ωB97X-D3(BJ) gives the gas-phase ligand exchange Rh(Me-amd)(CO)2 + AlCl3 → RhCl(CO)2 + Al(Me-amd)Cl2 (Me-amd: N,N'-dimethylacetamidinate) a transition-state entropy at 298 K and 1 bar (relative to the separated reactants, singlet path, step 2 of 2) of -201.9 J/(mol K) and a zero-point contribution to the transition-state enthalpy (relative to the separated reactants, singlet path, step 2 of 2) of 8.2 kJ/mol.
ωB97X-D3(BJ) predicts that the gas-phase ligand exchange NbBr5 + Al(N(CH3)2)3 → Nb(N(CH3)2)Br4 + Al(N(CH3)2)2Br has a transition-state entropy at 298 K and 1 bar (relative to the separated reactants, singlet path, step 2 of 2) of -222.4 J/(mol K) and a zero-point contribution to the transition-state enthalpy (relative to the separated reactants, singlet path, step 2 of 2) of 9.2 kJ/mol.